{"formula": "ordered Hf0.5Zr0.5GeO4", "sg": "I-4", "case": "Hf_Ge (q = 0) center (site 2 of 2), 24 atoms per supercell", "xc": "HSE06@PBE", "theoretical max. energy gap near EF [eV]": 6.239, "theoretical ε(lowest unoccupied) − ε(highest occupied) [eV]": 6.239}
{"formula": "MgAg2", "sg": "Immm", "case": "(001) surface, 8.8 Å slab", "xc": "PBE+SOC", "remark": "doubtful: it includes the strain energy of another functional's geometry", "γ_surf [J m-2]": 1.12}
{"formula": "Na2Au", "sg": "I4/mcm", "case": "(101) surface, 4.4 Å film", "xc": "PBEsol", "average DOS within approximately ±0.2 eV of the Fermi level [states/eV per atom]": 0.373}
{"formula": "InGa2Al3N6", "sg": "Cm", "xc": "PBEsol", "V/N [Å3/atom]": 11.5}
{"formula": "GdCo3B2", "sg": "P6/mmm", "xc": "r2SCAN", "average DOS within approximately ±0.4 eV of the Fermi level [states/eV per atom]": 0.419, "spin polarization around the Fermi energy [%]": -15.00, "largest local spin magnetic moment μ_spin [Bohr magnetons]": 6.769}
{"formula": "HfTiN", "sg": "Pmn21", "case": "V_Ti (q = 0) center, 24 atoms per supercell", "xc": "r2SCAN", "average DOS within approximately ±0.4 eV of the Fermi level [states/eV per atom]": 0.521}
{"formula": "AlB2-type HfB2", "sg": "P6/mmm", "case": "neutral Hf vacancy, 24-atom cell, Hf-rich", "xc": "MACE-MPA-0 (machine-learned potential)", "defect formation enthalpy ΔHf [eV]": 4.82}
{"formula": "ordered Li2MgSi0.5Sn0.5", "sg": "Cmm2", "xc": "revPBE", "theoretical ε(lowest unoccupied) − ε(highest occupied) [eV]": 0.041}